First-principles data

bare TiN(100) vs. amorphous SiO2 (4.1 OH nm⁻²), initial uptake of RuO4 after the inhibitor butyl(dimethylamino)dimethylsilane (100 Pa; a layer with a one-molecule gap in each cell wherever it stays), precursor at 10 Pa; transition-state theory on rev-vdW-DF2//r2SCAN+rVV10 (no better than guessing on published processes) (remark: this method missed its lab check on sticking probabilities; first steps on ideal surfaces, not a film's selectivity; one patch of a glass that a learned potential made; the slab has a lower form; this approach missed its lab check on selectivity; uptake on SiO2 may be too high; uptake on TiN(100) may be too high); log10 of the uptake rate on TiN(100) over that on SiO2 at 150 °C: 10.9; log10 of the uptake rate on TiN(100) over that on SiO2 at 250 °C: 9.8